{"formula": "quartz (O2Si)", "sg": "P3_221", "case": "pair made of nitrogen on the oxygen site and the oxygen vacancy, charge -1, atom: N with 2 Si at 1.62 Å, part of the defect", "xc": "HSE06 ΔSCF on r2SCAN geometries", "remark": "such values missed their lab check", "ΔE_B(N 1s) relative to N_O (q = -1) [eV]": 0.02}
{"formula": "β-Si3N4", "sg": "P63/m", "case": "Hf on Si's site, charge 0, atom: N with 2 Si at 1.69 Å and 1 Hf at 1.99 Å, 2.0 Å from the defect", "xc": "r2SCAN ΔSCF", "remark": "such values missed their lab check", "N 1s XPS chemical shift vs. the equivalent site in the defect-free crystal [eV]": -0.85, "N 1s core-level shift with respect to the site-averaged pristine bulk value [eV]": -0.75, "N 1s BE shift due to initial-state effects, relative to the same lattice site in the pristine bulk [eV]": -0.67, "screening contribution to the N 1s binding-energy shift with respect to the corresponding site in the pristine crystal [eV]": -0.18}